We ran r²SCAN on La2RhAu3Ge4 (space group P-4m2) and found that its mean Bader charge (La) is 1.64 e, its mean Bader charge (Rh) is -0.66 e, its mean Bader charge (Au) is -0.97 e and its mean Bader charge (Ge) is 0.07 e.

When YbFe5P3 (space group Pnma) is calculated with r²SCAN, the mean Bader charge (Yb) is 1.42 e, the mean Bader charge (Fe) is 0.43 e and the mean Bader charge (P) is -1.19 e.

When orthorhombic Ga1 Sn3 Sr4 (space group Pmm2) is calculated with r²SCAN, the mean Bader charge (Sr) is 1.34 e, the mean Bader charge (Ga) is -1.22 e and the mean Bader charge (Sn) is -1.37 e.

We ran r²SCAN on tetragonal Ag1 Cu4 Pd3 (space group I4/mmm) and found that its mean Bader charge (Pd) is -0.29 e, its mean Bader charge (Cu) is 0.22 e and its mean Bader charge (Ag) is -0.02 e.

When orthorhombic As3 Pd1 Sr2 (space group Fmmm) is calculated with r²SCAN+rVV10, the mean Bader charge (Sr) is 1.43 e, the mean Bader charge (Pd) is -0.65 e and the mean Bader charge (As) is -0.74 e.

We ran r²SCAN on Ti3Ni2Rh2 (space group C2/m) and found that its mean Bader charge (Ti) is 1.38 e, its mean Bader charge (Ni) is -0.77 e and its mean Bader charge (Rh) is -1.29 e.

We ran r²SCAN+rVV10 on cubic Br6 Nb1 Rb1 (space group F-43m) and found that its mean Bader charge (Rb) is 0.87 e, its mean Bader charge (Nb) is 2.19 e and its mean Bader charge (Br) is -0.51 e.

When tetragonal Au3 Ba2 Bi1 Sn4 (space group P-4m2) is calculated with r²SCAN, the mean Bader charge (Ba) is 1.31 e, the mean Bader charge (Au) is -1.03 e, the mean Bader charge (Sn) is 0.18 e and the mean Bader charge (Bi) is -0.24 e.

When YPdTeO6 (space group P-31c) is calculated with r²SCAN, the mean Bader charge (Y) is 2.35 e, the mean Bader charge (Pd) is 1.32 e, the mean Bader charge (Te) is 3.43 e and the mean Bader charge (O) is -1.18 e.

We ran r²SCAN+rVV10 on monoclinic C<sub>12</sub>H<sub>21</sub>NO (space group P2<sub>1</sub>) and found that its mean Bader charge (C) is 0.11 e, its mean Bader charge (H) is 0.04 e, its mean Bader charge (O) is -1.20 e and its mean Bader charge (N) is -1.05 e.

We ran r²SCAN on monoclinic Ca1 S4 Sc1 Y2 (space group P2/m) and found that its mean Bader charge (Ca) is 1.41 e, its mean Bader charge (Y) is 1.76 e, its mean Bader charge (Sc) is 1.64 e and its mean Bader charge (S) is -1.64 e.

We ran r²SCAN on monoclinic C6 Ti5 W1 (space group C2/m) and found that its mean Bader charge (Ti) is 1.78 e, its mean Bader charge (W) is 1.82 e and its mean Bader charge (C) is -1.79 e.